ScAlN2 in P3m1 (+1.2% uniaxial strain along [11-20]) was studied in GGA-PBE, where its energy relative to the unstrained structure equals 0.941 meV atom⁻¹ and its σ_uniaxial (tensile > 0) equals 2.034 GPa.
Within PBE+D3(BJ), ordered SnS1.5Se0.5 in P3m1, #156 (-1% biaxial strain parallel to (0001)) is found to have an out-of-plane strain ε_⊥ for the (0001) orientation of 0.777 %.
α-tricadmium tellurate (-3% biaxial strain parallel to (010)) was studied in GGA-PBEsol, where its atomic volume equals 12.2 Å³/atom.
Within PET-OMat-S (machine-learned potential), Mn6Pt5Ni in Pmmm, #47 is found to have a bulk modulus of 138 GPa.
Within PBE+D3(BJ), a 2D slab of BiSbSe3 (remark: doubtful) is found to have a conduction band minimum below the vacuum level of 4.89 eV.
MgCu2 in I4/mmm, #139 (ε_[100] = +1.5%, uniaxial) was studied in PET-MAD-S 1.6 (machine-learned potential), where its energy relative to the unstrained structure equals 0.128 meV atom⁻¹ and its σ_uniaxial (tensile > 0) equals 0.239 GPa.
Within GGA-PBEsol, lutetium orthotantalate (LuTaO4) in P-4m2, #115 is found to have a length of lattice vector a of 3.538 Å, a lattice parameter c of 5.297 Å, a density of 10.51 g/cm³, a mean nearest-neighbor separation of 2.073 Å and a shortest interatomic distance involving Ta of 2.008 Å. Experimentally, LuTaO4 (phase not stated) has a density of 9.75 g/cm³.
NbMoO5 in Amm2, #38 (+1.2% biaxial strain parallel to (001)) was studied in GGA-PBEsol, where its atomic volume equals 13.5 Å³/atom.
molybdenum (Mo) (+2.4% biaxial strain parallel to (001)) was studied in rSCAN, where its calculated energy gap equals 0.00 eV. As measured, unstrained Mo (Im-3m) has a band gap of 0 eV (a metal, no gap).
ScCu2InO4 in C2/m (+3.6% biaxial strain in the (100) plane, other dimensions held) was studied in GGA-PBEsol, where its calculated minimum direct band gap equals 1.050 eV.
Within PET-OMat-S (machine-learned potential), ordered Ga0.5In1.5O3 in Pm, #6 (ε_[100] = +3%, uniaxial) is found to have an atomic volume of 13.1 Å³/atom.
Sr2TiNbO6 in P4/mmm, #123 (-0.8% biaxial strain parallel to (100)) was studied in CHGNet 0.3.0 (machine-learned potential), where its energy relative to the unstrained structure equals 1.569 meV atom⁻¹ and its average in-plane normal stress (+ tensile, − compressive) equals -2.446 GPa.